Computed values

crystal; space group; functional; remark; energy of mixing from InGa4P4Sb and InGa4N4Sb in the Imm2 structure [meV/atom]
InGa4P2N2Sb; Imm2, no. 44; r²SCAN; doubtful: the cell and its end members may not have kept one structure; 127.2